Task: estimate the HSE06 on r2SCAN geometries result for an O atom (bonded to 1 In and 3 Zn; 3.88 Å from the defect) at interstitial H (charge -1; as a hydroxyl; nearest metals Zn at 2.2 Å, In at 2.4 Å, Zn at 2.5 Å, In at 2.6 Å and Zn at 2.6 Å) in amorphous indium-zinc oxide (1:3 In:Zn) (remark: such values missed their lab check; a learned potential made the glass; it may ionize in a larger cell; metals trap two of the electrons, and in HSE06 such forms are almost never as stable as charge +1; includes a lasting rearrangement of the glass; the sign means little, as η is near 1).
Answer: ¹⁷O quadrupole coupling constant (C_Q) 2.73 MHz

Q: What does r2SCAN + dilute-defect thermodynamics give for a Cu monovacancy (V_Cu) in monoclinic CuAl (C2/m, no. 12) (multiplicity 2, point symmetry C_2h, lattice angle β = 125°) (remark: this method missed its lab check on diffusion in compounds)?
A: The effective defect formation energy E_f,eff from the local Arrhenius slope of concentration at 300 °C, stoichiometric compound is 0.75 eV, the effective formation energy at 300 °C with 0.2 at.% excess Al is 0.48 eV and the effective formation energy at 300 °C with 0.2 at.% excess Cu is 0.96 eV.

Task: estimate the r²SCAN result for a Ga atom (bonded to 5 O at 1.91 to 2.09 Å) in amorphous InGaZnO_x (In/Ga/Zn molar ratio 2/1/2) (quenched sample no. 1, free of defects) (remark: such values missed their lab check; a learned potential made the glass).
Answer: quadrupole interaction constant C_Q of the ⁷¹Ga nucleus -15.6 MHz and electric field gradient asymmetry parameter 0.34

Q: What does r2SCAN+rVV10 give for the reaction O-SiMe3* + Si2Cl6 → O-Si(SiCl3)Cl2* + SiMe3Cl (inhibitor's displacement; following O-H* + SiMe3(NMe2) → O-SiMe3* + HNMe2; the grafted Si is bonded to one O of the surface; SiCl3 = trichlorosilyl) on α-cristobalite SiO₂(101) surface with a single-silanol density of 4.9 nm⁻² (lateral cell area of 1.63 nm²)?
A: The Bader charge of the reacting O atom at the transition state is -1.65 e and the Bader charge of the reacting Cl atom at the transition state is -0.73 e.

Q: What does transition-state theory on optB88-vdW//r2SCAN+rVV10 give for the reaction Ru(EtCp)2 → C14H17Ru* + H* (by C-H scission; Ru(EtCp)2 = bis(ethylcyclopentadienyl)ruthenium) at a full inhibitor layer of diethyl disulfide (bound by Et2S2 → 2 C2H5S*; 2.5 per nm²) on bare Ru(0001) (1.57 nm² cell, gas at 10 Pa) (remark: not checked against measurements; an unconfirmed saddle; assumes that the H is carried off; the inhibitors move aside, over an unknown barrier; with estimated vibrations)?
A: The log10 of the net rate per site in s⁻¹ at 150 °C, ignoring competing reactions is -0.9, the log10 of the net rate per site in s⁻¹ at 250 °C, ignoring competing reactions is -1.0 and the log10 of the net rate per site in s⁻¹ at 350 °C, ignoring competing reactions is -1.1.

Q: What does HSE06-D3(BJ)//r2SCAN+rVV10 give for the reaction Si-H* + SiMe3(NC4H8) → Si-SiMe3* + pyrrolidine (ligand exchange on a hydrogen-ended surface) on Si(100)-(2×1), with one H on each dimer atom (1.18 nm² cell) (remark: not checked against measurements)?
A: The barrier height referenced to the adsorbed state is 1.09 eV, the TS energy vs. separated reactants is 0.44 eV, the reverse barrier height with respect to the products in their adsorbed state is 0.95 eV and the ΔE‡_overall, largest rise from any state to a subsequent one, desorption step included is 1.09 eV.

Q: What does r2SCAN with semicore states give for an O atom (bonded to 1 In and 3 Zn at 1.94 to 2.14 Å) in amorphous In-Ga-Zn oxide (In:Ga:Zn = 1:1:4) (defect-free, quenched sample 4) (remark: such values missed their lab check; a learned potential made the glass)?
A: The ¹⁷O quadrupole coupling constant (C_Q) is 3.03 MHz.

Q: What does scalar-relativistic CCSD(T) give for the Se + Ta system (two neutral atoms in free space) (classical trajectories on the repulsive branch of the lowest potential curve found, at the stated c.m. energy) (remark: not checked against measurements)?
A: The MTCS at 100 eV is 4.79 Å², the MTCS at 300 eV is 3.05 Å² and the MTCS at 1000 eV is 1.71 Å².

Q: What does rev-vdW-DF2 give for the Mo(CH₂CHCHCH₂)* + O* → Mo(CH₂CHCCH₂)* + OH* step on the (110) surface of Mo?
A: The stretched C-H bond length in the TS geometry (bond breaking) is 1.58 angstrom, the H-O separation at the saddle point for the nascent bond is 1.23 angstrom, the imaginary frequency of the transition state (magnitude, rigid slab) is 1453 cm^-1, the net adsorbate charge at the transition state from Bader analysis is -1.90 e and the zero-point energy correction to the forward activation energy is -0.13 eV.

Task: estimate the r²SCAN result for the Si-terminated fluorite CoSi2(111) / 3.3 C atoms per nm² / Si-terminated fluorite CoSi2(111) junction (listed from the bottom up, close-packed rows parallel, the two leads aligned) (remark: this method missed its lab check; an idealized interface; a lower structure may exist).
Answer: work of separation at the weakest cut 3.26 J/m²

Q: What does binary-encounter-Bethe (BEB) theory on Hartree-Fock orbitals with an ωB97M-V threshold give for gaseous Cu(acac)(CNMe) (name: (acetylacetonato)(methyl isocyanide)copper) (remark: not checked against measurements; its ionization threshold is unsure; Hartree-Fock's electronic state may differ from DFT's)?
A: The peak electron-impact TICS is 22.5 Å² and the energy of the electron-impact ionisation cross-section maximum is 90 eV.

Q: What does r2SCAN with semicore states give for an In atom (bonded to 5 O at 2.08 to 2.21 Å) in amorphous InGaZnO_x (In/Ga/Zn molar ratio 4/1/1) (quenched sample no. 2, free of defects) (remark: such values missed their lab check, which had only other elements; a learned potential made the glass; the sign means little, as η is near 1)?
A: The C_Q(¹¹⁵In) is 208 MHz.